Computed values

clean (0001) surface of ruthenium, band of the C-C stretch of CH3 bonded to C (the lower in wavenumber of 2 such; one mode per cell) at the reacting site after the step AlMe2(OiPr) → AlMe(OiPr)* + Me*, A<sub>cell</sub> = 1.0 nm² by r²SCAN+rVV10 (remark: not checked against measurements; the product may have lower forms) → infrared intensity (per cell, field normal to the surface) 4.4 km/mol
a-HfO<sub>2</sub>/a-In<sub>2</sub>O<sub>3</sub> stack, O atom (bonded to 1 Al at 1.82 Å and 2 In at 2.09 to 2.28 Å; bonded to the added Al; 3.2 Å into the amorphous In2O3 from the interface) at Al on In's site with added H (charge +3; 4.1 Å into the amorphous In2O3 from the interface) in a stack by HSE06 (remark: one small model of the interface; includes a wider rearrangement of the stack) → intrinsic-atomic-orbital (IAO) charge of O (ground state) -0.88 e
zincblende AlSb, interstitial Ni, charge state q = 0 by r²SCAN + T-matrix (remark: not checked against measurements) → lowest resonant phonon-scattering frequency (sharp or broad, from the scattering phase shifts) 1.8 THz
cubic AlAs (space group F-43m, cubic), In substituting for Al at the As core of a 30° Shockley partial, Burgers vector 1/6⟨112⟩, line along ⟨110⟩, glide plane (111), core structure: glide set, with its core atoms paired along the line, one defect per 16.1 Å of line by HSE06 on r²SCAN geometries (remark: the same calculation in r2SCAN missed its lab check in Si) → binding energy to the dislocation (positive if they attract, charge 0) 0.19 eV
the gas-phase ligand exchange TaH3Cp2 + Al(CH3)3 → TaH3(CH3)Cp + Al(CH3)2Cp by r²SCAN-D4//ωB97X-D3(BJ) (remark: not checked against measurements; the saddle lies below the separated products) → activation enthalpy at 298 K (from separated reactants, singlet path) 142.6 kJ/mol
additional iridium atom in the amorphous Al<sub>2</sub>SiO<sub>5</sub> matrix, charge state 0, averaged over cells by r2SCAN (remark: a learned potential made the glass) → Bader charge of Ir (at the transition state of migration) -0.20 e, net spin moment (at the transition state of migration) 1 μB, distance from Ir to its nearest atom (at the transition state of migration) 2.03 Å, strain energy of the glass (at the transition state of migration) 3.29 eV
amorphous In-Ga-Zn-O (In:Ga:Zn = 1:4:1), O atom (neighbours Ga at 1.79 Å (which has 4 O), Ga at 1.84 Å (4 O), Ga at 1.93 Å (5 O); 2.23 Å from the defect) at an O vacancy (charge +2; the missing O was bonded to 3 Ga; nearest metals Ga at 2.4 Å, Ga at 2.7 Å, Ga at 2.9 Å, Ga at 3.3 Å and Ga at 3.5 Å) by r2SCAN (remark: not checked against measurements; a learned potential made the glass; without the cell's charged background, about 0.2 eV higher per unit of positive charge; with the core hole its sign may differ) → initial-state O 1s binding-energy shift (relative to its element's mean in the defect-free film) 0.78 eV, initial-state O 1s binding-energy shift (relative to the same atom without the defect) 0.69 eV
surface decomposition of RhO(chd)* to Rh(chd)* + O* on Rh(100), chd: 1,3-cyclohexadiene by RPBE//rev-vdW-DF2 → activation barrier from the adsorbed reactant 0.22 eV
fluorinated (0001)-oriented α-phase Al<sub>2</sub>O<sub>3</sub> with 15.3 bridging F nm⁻², loaded with 2.9 HF nm⁻², A = 1.37 nm² per surface cell by r²SCAN+rVV10 (remark: a rebuilt layer, which a real surface needn't reach; from a provisional projection) → mean ICOHP of the intact back bonds to Al before the modification (surface O bonded to 1 H of the added atoms) -4.61 eV, mean ICOHP of the intact back bonds to Al after the modification (surface O bonded to 1 H of the added atoms) -4.18 eV
amorphous In-Ga-Zn-O (In:Ga:Zn = 1:3:6), Ga atom (bonded to 5 O; 3.02 Å from the defect) at an O vacancy holding two H (charge 0; as two H on metals; the missing O was bonded to 3 In and 1 Zn; nearest metals Zn at 2.3 Å, In at 2.3 Å, In at 2.4 Å, In at 2.5 Å and In at 3.0 Å) by r2SCAN (remark: not checked against measurements; a learned potential made the glass; with the core hole its sign may differ) → initial-state Ga 1s binding-energy shift (relative to its element's mean in the defect-free film) -0.26 eV, initial-state Ga 1s binding-energy shift (relative to the same atom without the defect) -0.12 eV
4H-SiC (space group P6<sub>3</sub>mc, hexagonal), Mg-Si pair (Mg<sub>Si</sub>–Si<sub>C</sub>), 4H polytype, charge +1, spin 1/2, on the hexagonal site of Si and the quasi-cubic site of C, about Cs symmetry, nucleus: Si with 3 C at 1.87 to 1.90 Å and 1 Si at 2.30 Å, 2.3 Å from the atom with the most spin by PBEsol on HSE06 geometries (remark: this charge is never the stable one) → net spin on the atom (in its Voronoi cell) 0.010 electrons
F diffusion along the coincidence interface between Ru (0001) and the Ti-terminated (111) face of TiN, 16:13 coincidence cell, rotation angle 13.9°, TiN strained by 0.3% and 0.3% by RPBE (remark: the same calculation in r2SCAN missed its lab check; an idealized interface) → activation energy including any defect formation (along [2-1-10]) 1.81 eV, activation energy including any defect formation (along [01-10]) 1.81 eV, activation energy in the easiest direction minus the bulk's -0.14 eV, activation energy in the easiest direction minus the bulk's, plus the segregation energy -3.37 eV
monoclinic ZrO2 (space group P21/c), Ge on Zr's site next to Mg on Zr's site, charge -1, spin 1/2, about C1 symmetry, nucleus: Zr with 7 O at 2.09 to 2.21 Å, 3.12 Å from the atom with the most spin by PBEsol on HSE06 geometries (remark: this charge is never the stable one) → quadrupole coupling eQVzz/h of ⁹¹Zr -22.7 MHz, net spin on the atom (in its Voronoi cell) -0.004 electrons
amorphous oxide of Ga and Zn in the atomic ratio 1:5, Zn atom (bonded to 4 O; 2.98 Å from the defect) at an O vacancy holding two H (charge +2; as one H on metal and a hydroxyl; the missing O was bonded to 2 Ga and 1 Zn; nearest metals Ga at 1.7 Å, Zn at 2.0 Å, Ga at 2.9 Å, Zn at 3.0 Å and Ga at 3.3 Å) by r2SCAN (remark: such values missed their lab check; a learned potential made the glass) → quadrupole coupling C_Q of ⁶⁷Zn 46.6 MHz, field-gradient asymmetry η 0.42
reaction Ir(hfac)(CO)2* + O* → Ir(CO)2* + CF3C(O)2CHC(CF3)O* on Ir(100), hfac: hexafluoroacetylacetonate by harmonic transition-state theory on r²SCAN+rVV10//rev-vdW-DF2 (remark: the same calculation in rev-vdW-DF2 missed its lab check on barriers; only an estimate, as no saddle converged) → log10 of the forward rate constant in s⁻¹ (200 °C, per site at unit coverages) -3.4, log10 of the forward rate constant in s⁻¹ (300 °C, per site at unit coverages) -0.6, log10 of the forward rate constant in s⁻¹ (400 °C, per site at unit coverages) 1.4, log10 of the backward rate constant in s⁻¹ (300 °C, per site at unit coverages) -1.9
CuAu-I ordered In<sub>0.5</sub>Ga<sub>0.5</sub>As (space group P-4m2, tetragonal), antisite In on the As sublattice, ordered alloy, lowest-energy configuration for each charge state by DD-r²SCAN (remark: the spin is unsure; not checked against measurements) → lowest principal value of the elastic dipole (positive if it expands the crystal) (charge +2, Fermi level at the valence band top) 3.1 eV, middle principal value of the elastic dipole (positive if it expands the crystal) (charge +2, Fermi level at the valence band top) 3.6 eV, highest principal value of the elastic dipole (positive if it expands the crystal) (charge +2, Fermi level at the valence band top) 17.5 eV